Calculated properties

PBE run on marcasite-type OsP2 (Pnnm) (remark: doubtful) finished: hole mass (harmonic mean over directions) = 1.057 m_e
PBE+D3(BJ) run on PbSb2O6-type SrSb2O6 finished: hole mass (harmonic mean over directions) = 3.668 m_e
WC run on wurtzite BP (P63mc), pressurized to 4 GPa finished: hole mass (harmonic mean over directions) = 0.367 m_e
LDA run on cubic ZnTe, +1% biaxial strain in (001), no Poisson relaxation finished: hole mass (harmonic mean over directions) = 0.174 m_e, energy relative to the unstrained cell = 2.002 meV/atom, mean in-plane stress, positive in tension = 1.168 GPa; vs expt.: unstrained ZnTe (zincblende, F-43m): hole mass = 0.6 m_e
TPSS run on trigonal HfSiC2 (P3m1) finished: hole mass (harmonic mean over directions) = 0.900 m_e
PBEsol run on rhombohedral RbSe3Cl (R3m) (remark: doubtful) finished: hole mass (harmonic mean over directions) = 1.854 m_e
r2SCAN run on tetragonal LuNbO4 (I41/amd) finished: hole mass (harmonic mean over directions) = 1.519 m_e
WC run on B1 ZnO, pressurized to 12 GPa finished: hole mass (harmonic mean over directions) = 0.739 m_e; vs expt.: ZnO (wurtzite, P63mc) at ambient pressure: hole mass = 0.59 m_e
LDA run on Li2ZrN2 (P-3m1) finished: hole mass (harmonic mean over directions) = 0.498 m_e
PBEsol run on zinc-blende ZnSe (F-43m), at 2 GPa finished: hole mass (harmonic mean over directions) = 0.227 m_e; vs expt.: ZnSe (zincblende, F-43m) at ambient pressure: hole mass = 0.6 m_e (300 K)
AM05 run on trigonal GaBNP (P3m1), +3.6% biaxial strain in (0001), no Poisson relaxation (remark: doubtful: the gap is so narrow that the bands may be inverted) finished: hole mass (harmonic mean over directions) = 0.369 m_e
PBE+D3(BJ) run on NaCl-type CaS, ε_[001] = -1.2%, uniaxial finished: hole mass (harmonic mean over directions) = 0.486 m_e, energy relative to the unstrained cell = 1.460 meV/atom, uniaxial stress, positive in tension = -1.785 GPa
PBEsol run on rhombohedral ordered AlP0.5As0.5 (R3m) finished: hole mass (harmonic mean over directions) = 0.283 m_e, shear modulus (Hill average) = 42.48 GPa, Young's modulus (Hill average) = 108.1 GPa, elastic constant C11 = 144.2 GPa, elastic constant C12 = 51.20 GPa
MS2 run on B1 MgS, +2% (001) biaxial strain finished: hole mass (harmonic mean over directions) = 0.528 m_e, energy relative to the unstrained cell = 6.613 meV/atom, mean in-plane stress, positive in tension = 3.079 GPa
WC run on hafnon (HfSiO4) finished: hole mass (harmonic mean over directions) = 2.215 m_e
SCAN run on tetragonal RbN3 (P4/mmm), pressurized to 4 GPa (remark: doubtful) finished: hole mass (harmonic mean over directions) = 1.807 m_e
AM05 run on tetragonal ordered CdS0.5Se0.5 (P-4m2), ε_[001] = +2%, uniaxial finished: hole mass (harmonic mean over directions) = 0.199 m_e, energy relative to the unstrained cell = 0.706 meV/atom, uniaxial stress, positive in tension = 0.542 GPa